First-principles data

F diffusion along the Ir(111)/Ti-terminated TiN(111) coincidence interface, matched at 16:13 surface cells, rotated by 13.9°, TiN strained by 0.8% and 0.8% | DFT (r2SCAN) (remark: this method missed its lab check; an idealized interface; metastable, as the host can rebuild around the defect) | migration barrier of the F_Ir–V_Ir complex in the [-101] direction: 2.79 eV | migration barrier of the F_Ir–V_Ir complex in the [1-21] direction: 2.79 eV